Computed values

Compound	Space group	Case	Functional	Remark	Work function Φ [eV]
V4N3	-	(100) surface slab, ca. 8 Å thick, outermost vanadium exchanged for niobium	DFT (PBEsol)	-	3.9
RuAl3	P42/mnm	(100) surface, 9.7 Å film	TPSS	-	4.0
Bi4CuAu5	No. 79	(110) surface plane, 6.1 Å thin film	hybrid DFT (HSE06)	doubtful: the k-mesh, or the interpolation on it, may be too coarse	4.0
NiNb4	No. 69	(010) surface plane, 4.3 Å thin film	DFT (PBEsol)	-	4.4